DFT results

At the r²SCAN level, orthorhombic BaYCuTe3 (Cmcm) shows a bandgap at T = 300 K calculated with r²SCAN+rVV10 of 0.73 eV.
According to r²SCAN, tetragonal CuCd2GaSe4 (I-42m) has a bandgap at T = 300 K calculated with r²SCAN+rVV10 of 0.47 eV.